Task: estimate the r2SCAN meta-GGA result for the (001) surface plane of Na₂CS₃ (disodium trithiocarbonate) in C2/c, no. 15.
Answer: surface energy σ 0.1 J/m^2

Q: What does r2SCAN meta-GGA give for the half-Heusler HfPtGe (111) surface in F4̄3m, no. 216?
A: The surface energy σ is 1.9 J/m^2.

Task: estimate the an optimally tuned hybrid (PBE-based, with a spin-orbit correction) result for CuCdBS₃ in Cc, no. 9.
Answer: offset of the lowest direct gap above the band gap, calculated with the optimally tuned hybrid 0.26 eV

Q: What does r²SCAN+rVV10, without spin-orbit coupling, over all directions give for ScAsSe₂S in P6₃/m, no. 176?
A: The electron effective mass is 0.58 m₀.

Task: estimate the r2SCAN meta-GGA result for TiAl₄C₄ in P3̄m1, no. 164.
Answer: magnetization M 0.0 Bohr magnetons per atom

Task: estimate the HSE06 hybrid DFT result for ZrMo2O8 in C2/c.
Answer: calculated band gap Eg 4.4 eV

Task: estimate the GGA-PBEsol result for the (10-11) surface of Cr3N in P6322 (no spin).
Answer: WF 4.1 eV

Q: What does r²SCAN, for the best-conducting or the mean polarisation give for Zr2SiAsSe2 in P-4m2 (remark: above a zero of ε1 at 1.20 eV that is too damped to count)?
A: The lowest plasmon resonance energy (max-conductivity or avg. polarization) is 19.67 eV.

Q: What does isotropic Eliashberg theory in r²SCAN give for Sc5O4N in I4/m (spin-orbit: if heavy)?
A: The superconducting critical temperature Tc (isotropic Migdal–Eliashberg, r2SCAN, with any spin–orbit coupling correction) is 6.3 K.

Task: estimate the r2SCAN meta-GGA result for the BaY₂ReIrH₁₂ (011̄2) surface in R3m, no. 160 (remark: may be polar).
Answer: surface energy σ 0.5 J/m^2

Q: What does DD-RSH-CAM with spin-orbit coupling give for SrThAsP in F4̄3m, no. 216?
A: The calculated smallest vertical gap relative to the band gap Eg, both from DD-RSH-CAM is 0.00 eV.

Q: What does r2SCAN meta-GGA give for Pb₄Lu₂O₇ in P2₁, no. 4?
A: The cell volume per atom is 19 Å³/atom.

Q: What does HSE06 hybrid DFT give for Tl₂Ag₂HgZn₃As₄Se₁₂ in P1, no. 1?
A: The calculated band gap Eg is 2.0 eV.

Q: What does r2SCAN meta-GGA give for the (010) surface of ZrSn2Se4 in Pbam?
A: The surface energy σ is 0.1 J/m^2.

Task: estimate the r2SCAN meta-GGA result for the FeCoBe₂ (100) surface in I4/mmm, no. 139.
Answer: surface energy σ 2.5 J/m^2

Task: estimate the r2SCAN meta-GGA result for LiMgZr₄N₆ in Pmmm, no. 47.
Answer: volumetric mass density 5.72 g/cm³, energy relative to the most stable decomposition products 7 meV per atom, cohesive energy 6.28 eV per atom and D(EF) 0.12 per eV per atom

Q: What does r²SCAN, of the electrons alone, at long wavelengths give for CaAl₂O₄ (calcium monoaluminate) in P2₁, no. 4?
A: The optical birefringence is 0.014 and the n is 1.665.
Experiment gives CaAl2O4 (P21/c) a size of the birefringence of 0.02 (single crystal, at 589 nm) and a refractive index of 1.643 (at 589 nm, single value).

Q: What does r2SCAN meta-GGA give for the (213) surface plane of Li₂BeSiO₄ (lithium beryllium silicate) in I4̄, no. 82?
A: The surface energy σ is 1.4 J/m^2.

Task: estimate the r²SCAN+U result for LiFeInWO₆ in P1, no. 1.
Answer: max. atomic moment 3.38 μ_B, magnetisation μ0M 0.00 T and FM stabilisation energy against the most favourable competing order -4 meV per magnetic atom

Task: estimate the r²SCAN+rVV10 result for the PaOs₃B (101̄0) surface in P6₃/mmc, no. 194.
Answer: surface energy σ 3.0 J/m^2

Task: estimate the r2SCAN meta-GGA result for spinel ZnCo₂S₄.
Answer: formation enthalpy -0.6 eV per atom

Q: What does BSE on r²SCAN give for KPOF₅ in P1̄, no. 2?
A: The X-ray linear dichroism (XLD) at the oxygen K edge is 16.99 Mb and the BSE core-exciton binding energy of the first O K-edge peak is 7.4 eV.

Q: What does HSE06 hybrid DFT give for ZnAl₄P₄S in R3m, no. 160?
A: The formation enthalpy is -0.8 eV per atom.

Q: What does r2SCAN meta-GGA give for ScAg3 in I4/mmm?
A: The r.m.s. velocity on the Fermi surface is 6.07 10⁵ m/s, the Drude plasma frequency for E ∥ a is 5.13 eV, the plasma frequency ωp along b is 5.13 eV and the ħω_p,c is 3.44 eV.

Q: What does AMSET without the carriers' screening of phonons (r²SCAN's bands fitted to HSE06's, with spin-orbit coupling) give for CuSbTe2 in Pnma (temperature: 600, bands: hse06, carriers: holes, doping: 19)?
A: The p-type carrier mobility at 600 K computed with AMSET is 16 cm²/Vs, the second-best-axis μp at 600 K computed with AMSET is 13 cm²/Vs, the relative contribution of polar optical phonons to hole scattering in the pure crystal at 600 K is 93 %, the intrinsic hole–polar-phonon scattering rate at 600 K is 96.2 per ps, the hole mobility at p = 10¹⁹ cm⁻³ and 600 K (AMSET) is 15 cm²/Vs and the p-type conductivity at p = 10¹⁹ cm⁻³ and 600 K (AMSET) is 24 S/cm.

Q: What does r²SCAN+rVV10 give for Ga₇AlSb₄As₄ in Pm, no. 6?
A: The magnetization M is 0.0 Bohr magnetons per atom.

Q: What does r2SCAN meta-GGA give for Sr₇Pb₂Be₆Ti₈O₃₁ in C2, no. 5?
A: The cell volume per atom is 11 Å³/atom.

Task: estimate the HSE06 with spin-orbit coupling result for MoTeSe in P6₃mc, no. 186.
Answer: ΔEg (smallest vertical gap minus band gap, HSE06 with SOC) 0.46 eV and spin–orbit lowering of the HSE06 gap Eg 0.02 eV

Q: What does GGA-PBEsol give for RbCrN₂ in Fd3̄m, no. 227?
A: The cell volume per atom is 16 Å³/atom.

Task: estimate the r²SCAN+U result for NiPd₄O₅ in Ama2, no. 40.
Answer: formation enthalpy -0.7 eV per atom

Task: estimate the r2SCAN meta-GGA result for NdSb₅O₁₂ in R3̄m, no. 166.
Answer: cell volume per atom 14 Å³/atom

Q: What does r²SCAN+rVV10 give for AlVO2(OH)2 in C2/m?
A: The formation enthalpy is -2.3 eV per atom.